[optB88-vdW//rev-vdW-DF2] CH3Br on Mo(110) (remark: the same calculation in rev-vdW-DF2 missed its lab check on binding energies): harmonic ΔG_ads at 200 °C, 10 Pa = 0.18 eV, harmonic ΔG_ads at 300 °C, 10 Pa = 0.40 eV, harmonic ΔG_ads at 400 °C, 10 Pa = 0.62 eV
[DFT (r2SCAN)] Ti diffusion along the Σ9 (114)[1-10] symmetric tilt grain boundary in bcc W (remark: this method missed its lab check): Q ∥ [1-10] (incl. any defect formation) = 3.17 eV, Q ∥ [22-1] (incl. any defect formation) = 4.08 eV, minimum activation energy over directions, referenced to bulk diffusion = -2.40 eV, segregation-corrected activation energy difference, Qgb + E_seg − Q_bulk (easiest direction) = -2.88 eV
[DFT (r2SCAN)] amorphous InGaZnO4 of low density (5.53 g/cm³), Zn atom (bonded to 4 O; to 5 O without the defect; 3.35 Å from the defect) at interstitial H (charge -1; as a hydroxyl; nearest metals Ga at 2.2 Å, Zn at 2.4 Å, In at 2.7 Å, Ga at 2.8 Å and Zn at 2.9 Å) (remark: not checked against measurements; a learned potential made the glass; metals trap two of the electrons, and in HSE06 such forms are almost never as stable as charge +1; includes a lasting rearrangement of the glass; without the cell's charged background, about 0.2 eV higher per unit of positive charge; with the core hole its sign may differ): Zn 1s binding energy shift in the initial-state approximation, relative to the Zn mean in the pristine film = -0.53 eV, initial-state chemical shift of the Zn 1s XPS binding energy from the same atom's defect-free value = -0.58 eV
[r2SCAN+rVV10] GaEt3 adsorbed on amorphous HfO2 with 6.7 OH per nm², molecularly adsorbed at 0.84 per nm² (remark: not checked against measurements; one small patch, and a learned potential made the glass): adsorption energy (negative if bound) = -1.46 eV
[r2SCAN + harmonic transition-state theory] O vacancy near the interface in HfO2/SiO2/Si(001), 0.3 Å into the Si from interface 1, the upper (001) face of Si against SiO2, total charge 0, reaction: Si-Si + H2 → Si-H + H-Si (remark: one path at one site in one model; only H's modes are counted; no tunnelling; not checked against measurements): forward H/D kinetic isotope effect at 125 °C = 2.7, forward H/D kinetic isotope effect at 400 °C = 2.2, reverse H/D kinetic isotope effect at 125 °C = 2.5, reverse H/D kinetic isotope effect at 400 °C = 1.9
[binary-encounter-Bethe (BEB) theory on Hartree-Fock orbitals with an ωB97M-V threshold] gaseous tBuNHNH2, name: tert-butylhydrazine (remark: not checked against measurements): total ionisation cross section σ_ion for 70 eV electrons = 15.5 Å², total ionisation cross section σ_ion for 100 eV electrons = 15.2 Å², total ionisation cross section σ_ion for 200 eV electrons = 12.2 Å², total ionisation cross section σ_ion for 500 eV electrons = 7.19 Å², total ionisation cross section σ_ion for 1000 eV electrons = 4.37 Å²
[PBEsol on r2SCAN+rVV10 geometries] short-circuited Au(001)/BaTiO3(001)/Au(001) capacitor with a tetragonal P4mm film, 16 cation planes thick, ending in TiO2 below and BaO above, fcc Au strained to fit the film, abrupt single-domain model, polarized toward the top interface (remark: not checked against measurements; sensitive to the k-mesh; a band edge is near the Fermi level in r2SCAN+rVV10, so carriers may spill into the film): electric field in the film perpendicular to the interfaces (positive in the polarisation direction) = 0.5 MV/cm
[B3LYP-D4/C-PCM] third transition state in the aqueous cleavage of the Si-Si bond of Si(OSiH3)(SiH3)2-SiH3 (a cluster model of silicon under its native oxide) by F⁻, 3 further explicit waters, etchant at 1 mol/L, associative path; at this point: 2 H transfers: Si–Si(leaving group) distance = 4.104 Å, modulus of the imaginary frequency ωi = 1499 cm^-1
[B3LYP-D4/C-PCM with no outer waters] aqueous C4H16N3³⁺, singlet, protonated at amine N ×3; ligand, in any protonation state: diethylenetriamine: highest harmonic frequency = 3484 cm^-1
[DFT (PBEsol)] β-Si3N4(0001) with 6.0 NH2 and 6.0 NH per nm², band of the Si-N stretch of NH2 bonded to Si (mixed with the motion of the slab's own bonds; one mode per cell) at the reacting site after the step N-H* + SiMe2(NMe2)2 → N-SiMe(NMe2)2* + CH4, 1.5 nm² cell (remark: such values missed their lab check in r2SCAN+rVV10; the product may have lower forms): harmonic frequency ω = 836 cm^-1
[ωB97M-V//PBE0-D3(BJ) in PySCF] the gas-phase reaction CH3N(CH3)CH2CHNCH3 → HN(CH3)2 + CH2CHNCH2 (remark: this method missed its lab check on main-group barriers): activation enthalpy of an individual reaction step at 298 K = 311.4 kJ/mol
[r2SCAN + T-matrix and Boltzmann transport] wurtzite AlN (space group P63mc), interstitial O, neutral, 1e20 defects/cm³, 300 K, relaxation-time approximation (remark: this method missed its lab check): phonon frequency f_50 at 50% of the accumulated κph = 3.6 THz, phonon mean free path (MFP) at which cumulative κ reaches 50% of the total = 490 nm
[HSE06 on r2SCAN geometries] amorphous In2O3, O atom (bonded to 3 In; 2.37 Å from the defect) at an O vacancy holding two H (charge 0; as two H on metals; the missing O was bonded to 4 In; nearest metals In at 2.0 Å, In at 2.1 Å, In at 2.9 Å, In at 3.2 Å and In at 3.6 Å) (remark: such values missed their lab check; a learned potential made the glass; the structure isn't a minimum in HSE06): ¹⁷O C_Q = 4.33 MHz
[optB88-vdW//rev-vdW-DF2] the reaction Al(CH3CH(CH2)CH3)* → Al* + CH3CH(CH2)CH3* on Al-terminated Al3Ti(110) (remark: this method puts whole depositions too far uphill): reaction energy with each species adsorbed separately = 0.50 eV
[r2SCAN ΔSCF] monoclinic ZrO2, O–Ge complex (O_i–Ge_Zr), charge 0, on the O site with 4 Zr at 2.15 to 2.27 Å, atom: Zr with 8 O at 2.03 to 2.66 Å, 2.7 Å from the defect (remark: such values missed their lab check, which had only other elements): Zr 3d binding energy shift with respect to the pristine bulk = -0.15 eV, initial-state component of the zirconium 3d XPS chemical shift, referenced to the defect-free host = -0.15 eV, final-state term of the Zr 3d CLS (referenced to the defect-free bulk) = 0.00 eV
[transition-state theory on r2SCAN+rVV10] bare Cu(111), reaction Hf(OtBu)4 → C16H35HfO4* + H* (by C-H scission; Hf(OtBu)4 = tetrakis(tert-butoxo)hafnium) at a full inhibitor layer of butylphosphonic acid (bound by BuPO3H2 → PC4H10O3* + ½ H2; 5.4 per nm²), less one molecule per cell,, 1.48 nm² cell, gas at 10 Pa (remark: not checked against measurements; a surface atom is drawn up, over an unknown barrier; from a constrained structure, not a true saddle; the inhibitors move aside, over an unknown barrier; the reference layer relaxed to a lower form; with estimated vibrations): log10 of the attempt frequency for reaction from the adsorbed state in s⁻¹ at 250 °C = 11.6, log10(k/s⁻¹) from the adsorbed state at 250 °C = -19.3